## PtPdSe2TeS, ultrathin sheet
r2SCAN results
electron band mass: 1.00 m_0

## ZnHgSeTe (R3m)
PBE results
calculated HOMO-LUMO gap: 0.000 eV

## InGa5As6 (Cm), Fe_{Ga} center (site 4 of 5), x_Fe = 10%
PBE results
remark: doubtful: the moment doesn't fit the electron count, so bands are partly filled on this k-mesh
net μ_spin per cell: 3.681 Bohr magnetons
maximum atom-resolved spin moment: 2.981 Bohr magnetons

## GeSnI4, Ag substituting for Sn in a sheet, 16.7% Ag
LDA results
E_vac − E_F: 5.77 eV

## SrGa2 (P6/mmm), Va_{Ga}⁰ center, supercell of 24 atoms, under strontium-rich conditions
SevenNet-0 (machine-learned potential) results
formation energy: 0.44 eV

## Hf3SnSe8 (P-3m1), ultrathin sheet, 1L
PBE+D3(BJ) results
E_vac − E_F: 5.65 eV

## Sn2Ge2SSe3 (Pm), ultrathin sheet, 1L
LDA results
hole eff. mass (directional harmonic avg.): 0.343 m_0

## Sn2PtS4Se2 (C2/m)
r2SCAN+D3(BJ) results
hole eff. mass (directional harmonic avg.): 0.488 m_0